DFT results

We ran r2SCAN+rVV10 on a gain peak (mostly the antisymmetric C-H stretch of CH3 bonded to Si) in the infrared difference spectrum (after less before, reacting groups only, field normal to the surface, 20 cm-1 line width) of the step Hf-O-H* + SiMe3(NMe2) → Hf-O-SiMe3* + HNMe2 (earlier: HfCl4 binds at O-H and loses Cl as HCl, then H2O replaces the grafted group's Cl with OH, releasing HCl (three times)) on alpha-cristobalite SiO2 (101) surface carrying 4.9 × 10¹⁴ single silanols/cm² (in-plane cell area of 1.6 nm²) (remark: not checked against measurements; the product may have lower forms) and found that its infrared intensity gained (per cell, as that of one line of the same height) is 8.3 km/mol.

When a gain peak (mostly the Ge-H stretch of GeH bonded to Ge and two Si) in the infrared difference spectrum (after less before, reacting groups only, field normal to the surface, 20 cm-1 line width) of the step GeH4(g) → GeH3* + H* (at two bonded surface atoms (bare Ge and bare Ge)) on otherwise H-terminated Si(110) (in-plane cell area of 1.3 nm²) is calculated with r2SCAN+rVV10 (remark: not checked against measurements; the product may have lower forms), the infrared intensity gained (per cell, as that of one line of the same height) is 11 km/mol.